Computed values

PBE predicts that WTiV2O8 in P2/m (-3% uniaxial strain along [001]) has a lattice constant a of 4.774 Å, a lattice constant b of 2.917 Å, a lattice constant c of 9.101 Å, a density of 6.048 g/cm³, a mean distance to the nearest neighbour of 1.936 Å and a shortest distance from W to its first shell of neighbours of 1.924 Å.
r2SCAN+rVV10 predicts that fcc titanium has an elastic constant C44 of 67.77 GPa.
rev-vdW-DF2 gives Pb2ZnF6 in Immm a formation energy of -2.37 eV per atom.
PBEsol gives LiBiO3 (lithium bismuthate) in No. 167 a lattice constant a of 5.404 Å, a lattice constant c of 14.23 Å, a density of 7.308 g/cm³, a mean distance to the nearest neighbour of 1.952 Å, a shortest distance from Li to its first shell of neighbours of 1.912 Å and a longest distance from Li to its first shell of neighbours of 1.912 Å.
revPBE predicts that a sheet of CoBr2 (+2.4% uniaxial strain along a shortest lattice vector, other dimensions held) has a magnetic moment of 1.00 μB per atom.
PBEsol gives WMo2N3 in No. 164 (+1.6% biaxial strain parallel to (0001)) a strain normal to the (0001) plane of -0.886 %.
PBE predicts that CuLi2F3 in No. 139 has a volume of 10.4 Å³ per atom.
In experiments on unstrained C (diamond, Fd-3m), the electron mass is 0.386 m_e (single crystal, conductivity, time-resolved cyclotron resonance). PBEsol+D3 predicts that C (carbon) in No. 227 (-0.5% biaxial strain parallel to (001)) has an electron effective mass of 0.39 electron masses.